formula	space group	case	theory	remark	result
Sc3SiN	-	(100)-oriented film, ≈9-Å-thick layer with the outermost Sc substituted by In, indices in the ordered crystal's lattice basis	r²SCAN	-	density of states within about 0.2 eV of the Fermi level 0.490 states/eV per atom
monoclinic Ag3Al5	P2/m	neutral silver-on-aluminum antisite defect (next to 3 Ag and 9 Al), silver-rich, 32 atoms/cell	rev-vdW-DF2	doubtful: it includes the strain energy of another functional's geometry	defect formation energy 0.02 eV
monoclinic CsKAs2F8	C2	-	GGA-PBEsol	-	mean electron mass 1.77 m_e
tetragonal Ba2Pt3PdZn4	P-4m2	neutral zinc vacancy defect (site 2 of 3), pure-element reservoirs, 30-atom supercell	r²SCAN+SOC	doubtful: it includes the strain energy of another functional's geometry	defect formation energy 1.43 eV
tetragonal Cs2TlCl5	I4mm	neutral thallium vacancy defect, pure-element reservoirs, 32-atom supercell	r²SCAN	-	defect formation energy 4.40 eV
hexagonal LaYIn6	P-6m2	neutral indium vacancy defect (site 1 of 2), pure-element reservoirs, 24-atom supercell	r²SCAN	-	defect formation energy 1.14 eV
hexagonal ZrO	-	-	optB88-vdW	doubtful: the average over energy may be far from the value at the Fermi level itself, and can even change the other way	density of states within about 0.4 eV of the Fermi level 0.096 states/eV per atom
LaRhNiGa2	P4/nmm	-	BLYP	-	density of states within about 0.4 eV of the Fermi level 0.606 states/eV per atom
trigonal MgCdSSe	P3m1	(11-20) facet, slab thickness = 8.3 Å	GGA-PBEsol	-	surface energy 0.42 J/m2
LuLaO2	R-3m	(11-20) surface, 8.4 Å film	r²SCAN	-	surface energy 1.50 J/m2
Lu2BiO2	-	(101)-oriented film, ≈7-Å-thick layer with the outermost Lu substituted by La, indices in the ordered crystal's lattice basis	r²SCAN	-	density of states within about 0.2 eV of the Fermi level 0.232 states/eV per atom
ScZr5Zn4	P4/mmm	(110) surface, 4.6 Å film	HSE	doubtful: it includes the strain energy of another functional's geometry	surface energy 1.69 J/m2
orthorhombic ZrCuGa	Imm2	neutral copper-on-zirconium antisite defect (site 2 of 2), 24-atom host supercell	r²SCAN+SOC	-	density of states within about 0.4 eV of the Fermi level 0.560 states/eV per atom
monoclinic Ca2Ir2Al3	C2/m	-	DFT-LDA	doubtful: it includes the strain energy of another functional's geometry	energy of formation -0.71 eV/atom
trigonal RhZn2Al6	P31m	neutral aluminum vacancy defect (13-fold site), pure-element reservoirs, 27-atom supercell	r²SCAN+D3(BJ)	-	defect formation energy 0.69 eV
monoclinic MgHf2Zr2N5	Cm	-	MACE-MPA-0 (machine-learned potential)	-	shear modulus (Hill average) 133.9 GPa; Young's modulus (Hill average) 335.3 GPa; highest zone-centre vibration of the computed cell 465.0 cm⁻¹; energy of mixing from MgHf4N5 and MgZr4N5 in the I4/m structure -0.750 meV/atom; Poisson's ratio (Hill average) 0.252; longitudinal speed of sound in a polycrystal 6.680 km/s
orthorhombic MgZn2SSe2	Imm2	(100) facet, slab thickness = 9.9 Å	HSE12	-	ionization energy 6.67 eV
Nb3MoRu2	-	(010)-oriented film, film thickness ~13 Å, {110}-oriented with respect to the parent cubic axes	GGA-PBEsol	-	calculated band gap 0.00 eV
trigonal Ca2PdAu3In2	P3m1	neutral gold vacancy defect (next to 3 Au, 4 Ca, 3 In and 1 Pd), 32-atom host supercell	r²SCAN	-	mean outward shift of the defect site's first shell of neighbours -0.013 Å; largest shift of a host atom 0.215 Å
SrGa2Te4	Cccm	Ag substituting for Sr, 1 in 4	r²SCAN	-	substitution energy 4.95 eV
orthorhombic Hf4Bi3Sb5	Fmm2	-	PET-MAD-S 1.6 (machine-learned potential)	-	bulk modulus 87 GPa
orthorhombic Sc3BiTe2	Immm	(001) facet, slab thickness = 6.2 Å	HSE12s	doubtful: it includes the strain energy of another functional's geometry	surface energy 0.70 J/m2
PdBr3	C2/m	-	r²SCAN+D3(BJ)	-	volume 26.5 Å³/atom
TiAgZn6	P4/mmm	Au substituting for Zn (next to 2 Ag, 2 Ti and 8 Zn), 1 in 24	PET-OMat-S (machine-learned potential)	-	substitution energy -0.46 eV